First-principles data

D022 NbAl3 (I4/mmm) was studied in WC, where its frequency of the lowest Γ-point optical mode (negative values denote imaginary frequencies) equals 171.0 cm^-1.

Within r²SCAN, Y2LuLaO6 (Pm) (+1% uniaxial strain along [100], other dimensions held) is found to have a frequency of the lowest Γ-point optical mode (negative values denote imaginary frequencies) of 80.73 cm^-1, a ⟨ε∞⟩ of 4.229 and a static refractive index n(0) averaged over directions of 2.057.

ScNa2PS4 (P2/m) was studied in HSE, where its frequency of the lowest Γ-point optical mode (negative values denote imaginary frequencies) equals -252.2 cm^-1.

Pt2Cr (Immm) was studied in GGA-PBEsol (remark: not the ground state; doubtful), where its frequency of the lowest Γ-point optical mode (negative values denote imaginary frequencies) equals 110.9 cm^-1.

Within PET-MAD-S 1.6 (machine-learned potential), WMgS4 (P2/c) (-1.5% biaxial strain in the (100) plane) is found to have a frequency of the lowest Γ-point optical mode (negative values denote imaginary frequencies) of 52.43 cm^-1.

thortveitite-type Sc2Ge2O7 (+1.5% biaxial strain in the (100) plane, other dimensions held) was studied in rigid-ion Morse (force field), where its frequency of the lowest Γ-point optical mode (negative values denote imaginary frequencies) equals 128.6 cm^-1.

Al3Ni (C2/m) (+2% uniaxial strain along [100]) was studied in MEAM (force field), where its frequency of the lowest Γ-point optical mode (negative values denote imaginary frequencies) equals 153.5 cm^-1.

Within r²SCAN+D3(BJ), PtZrS4 (Cm) is found to have a frequency of the lowest Γ-point optical mode (negative values denote imaginary frequencies) of 75.00 cm^-1.

AlGaIn3N5 (R3m) was studied in GFN1-xTB (tight binding), where its frequency of the lowest Γ-point optical mode (negative values denote imaginary frequencies) equals 45.38 cm^-1.

Within GGA-PBEsol, KNa2ZnH5 (Immm) is found to have a frequency of the lowest Γ-point optical mode (negative values denote imaginary frequencies) of 86.83 cm^-1, a ⟨ε∞⟩ of 4.479 and a static refractive index n(0) averaged over directions of 2.116.

GaZnBa (C2/m) was studied in PET-OMat-S (machine-learned potential), where its frequency of the lowest Γ-point optical mode (negative values denote imaginary frequencies) equals 62.77 cm^-1.

Within r²SCAN, CaO2 (Cmcm) is found to have a frequency of the lowest Γ-point optical mode (negative values denote imaginary frequencies) of -31.35 cm^-1.

In4P2AsSb (P-4m2) was studied in r²SCAN, where its frequency of the lowest Γ-point optical mode (negative values denote imaginary frequencies) equals 41.69 cm^-1, its lattice thermal conductivity (κxx + κyy + κzz)/3 at 300 K equals 15.48 W/m·K, its κph(300 K) perpendicular to the c axis equals 17.20 W/m·K, its lattice thermal conductivity parallel to c (300 K) equals 12.03 W/m·K and its mean phonon thermal conductivity κph at 300 K, excluding phonon-isotope scattering equals 15.54 W/m·K.

CdAg4 (Immm) (on the lattice of Ag4Zn) was studied in GGA-PBEsol, where its frequency of the lowest Γ-point optical mode (negative values denote imaginary frequencies) equals 66.01 cm^-1.

TaCu3S2Te2 (Cmm2) (-3% uniaxial strain along [010]) was studied in GGA-PBEsol, where its frequency of the lowest Γ-point optical mode (negative values denote imaginary frequencies) equals 67.72 cm^-1, its ⟨ε∞⟩ equals 8.581 and its static refractive index n(0) averaged over directions equals 2.929.

Within r²SCAN, FeMoV2 (F-43m) (remark: doubtful) is found to have a frequency of the lowest Γ-point optical mode (negative values denote imaginary frequencies) of 226.6 cm^-1.

Within SevenNet-0 (machine-learned potential), Pd2ZrLaGe2 (P-3m1) (on the lattice of LaZrNi2Ge2) is found to have a frequency of the lowest Γ-point optical mode (negative values denote imaginary frequencies) of 37.07 cm^-1.

Cs4SiGeS6 (Cm) was studied in GGA-PBEsol, where its frequency of the lowest Γ-point optical mode (negative values denote imaginary frequencies) equals 27.28 cm^-1.

rock-salt ScSe (+1% biaxial strain in the (001) plane) was studied in r²SCAN, where its frequency of the lowest Γ-point optical mode (negative values denote imaginary frequencies) equals 222.2 cm^-1.

ordered W0.5Mo0.5O3 (R3m) (+1% uniaxial strain along [0001]) was studied in r²SCAN, where its frequency of the lowest Γ-point optical mode (negative values denote imaginary frequencies) equals -51.80 cm^-1.

Within GGA-PBEsol, NaBiSe2 (R-3m) is found to have a frequency of the lowest Γ-point optical mode (negative values denote imaginary frequencies) of 77.80 cm^-1.

In2GaAlP3Bi (Cm) was studied in MACE-MPA-0 (machine-learned potential), where its frequency of the lowest Γ-point optical mode (negative values denote imaginary frequencies) equals 49.32 cm^-1.

γ-AlTi (P4/mmm) (-1% uniaxial strain along [001]) was studied in EAM (force field), where its frequency of the lowest Γ-point optical mode (negative values denote imaginary frequencies) equals 279.6 cm^-1.

Within PET-OMat-S (machine-learned potential), PtRhGe (F-43m) is found to have a frequency of the lowest Γ-point optical mode (negative values denote imaginary frequencies) of 173.5 cm^-1.

Within HSE, AlK2O2F (P-3m1) (on the lattice of K2RhO2F) is found to have a frequency of the lowest Γ-point optical mode (negative values denote imaginary frequencies) of 90.06 cm^-1.

Within vdW-DF3-opt1, L12 SnPd3 (Pm-3m) (+1% biaxial strain in the (110) plane) is found to have a frequency of the lowest Γ-point optical mode (negative values denote imaginary frequencies) of 107.8 cm^-1.

Zn2LiNaK2O4 (Cm) (on the lattice of Rb2NaLiZn2O4) was studied in r²SCAN, where its frequency of the lowest Γ-point optical mode (negative values denote imaginary frequencies) equals 58.85 cm^-1, its ⟨ε∞⟩ equals 3.186 and its static refractive index n(0) averaged over directions equals 1.785.

IrMo (P4/mmm) was studied in vdW-DF2, where its frequency of the lowest Γ-point optical mode (negative values denote imaginary frequencies) equals 114.9 cm^-1.

Within PET-MAD-S 1.6 (machine-learned potential), Ag5Pd (Cmmm) (+1.6% biaxial strain in the (100) plane) is found to have a frequency of the lowest Γ-point optical mode (negative values denote imaginary frequencies) of 79.77 cm^-1.

Within PET-OMAD-S (machine-learned potential), TaCuZn2 (P4/mmm) is found to have a frequency of the lowest Γ-point optical mode (negative values denote imaginary frequencies) of 110.6 cm^-1.

Within r²SCAN, TiGeAs (I4mm) is found to have a frequency of the lowest Γ-point optical mode (negative values denote imaginary frequencies) of 125.8 cm^-1.

BaCaMgTe3 (Cmcm) was studied in GGA-PBEsol, where its frequency of the lowest Γ-point optical mode (negative values denote imaginary frequencies) equals 24.67 cm^-1, its ⟨ε∞⟩ equals 6.883 and its static refractive index n(0) averaged over directions equals 2.623.